Computed values

SiO$_{2}$/GaN system (polar GaN orientations), added Ge atom (bonded to 3 N at 1.78 to 1.80 Å; 1.2 Å into the GaN from the interface at the Ga face (0001) of GaN) at a Ga dangling bond (backed by three N) with Ge in place of the Ga (charge +2; 1.2 Å into the GaN from the interface at the Ga face (0001) of GaN) in a stack; hybrid DFT (HSE06) (remark: one small model of the interface); IAO partial charge on Ge in the ground state: 1.35 e